Calculated properties

## SnPtSe4, sheet, +1.5% biaxial strain in its plane
GGA-PBEsol results
CBM depth below vacuum: 4.7 eV

## Zr2SnPtSe8, sheet
DFT-LDA results
CBM depth below vacuum: 5.3 eV

## ZnSnBr6, sheet
RPBE+D3 results
CBM depth below vacuum: 5.0 eV

## GeBiSbS4, 2D form, under an in-plane biaxial strain of +1%
GGA-PBEsol results
remark: doubtful
CBM depth below vacuum: 5.2 eV

## Sn3Se5S, 2D form, under an in-plane biaxial strain of -1%
DFT-LDA results
CBM depth below vacuum: 5.5 eV

## ordered AlSe0.5S0.5, 2D form
PBE0@PBE results
remark: doubtful
CBM depth below vacuum: 3.4 eV

## LaTe2I2, 2D form, constrained to the HfTe2I2 lattice
r2SCAN+SOC results
CBM depth below vacuum: 5.0 eV

## Sn3MgO4, 2D form, under an in-plane biaxial strain of -0.75%
GGA-PBEsol results
remark: doubtful
CBM depth below vacuum: 2.1 eV

## antimony tritelluride, 2D form
GGA-PBEsol results
CBM depth below vacuum: 4.3 eV

## BiVBr6, 2D form
GGA-PBE results
CBM depth below vacuum: 5.7 eV

## VOCl, sheet
r²SCAN results
CBM depth below vacuum: 5.6 eV

## InS, sheet
GGA-PBE results
CBM depth below vacuum: 3.8 eV